| formula | symmetry | functional | result |
|---|---|---|---|
| AuCuSe (gold copper selenide) | Cmcm | MACE-MPA-0 (machine-learned potential) | shear modulus (VRH average) 16.48 GPa; Young's modulus (Voigt–Reuss–Hill average) 44.28 GPa; Poisson's ratio from the Hill-averaged bulk and shear moduli 0.344; longitudinal wave speed c_L in a polycrystal 2.782 km/s; polycrystalline shear wave velocity 1.357 km/s; Debye temperature (elastic) 164.5 K |
| chalcopyrite BeCN2 | I-42d | r2SCAN | atomic volume 6 Å³/atom |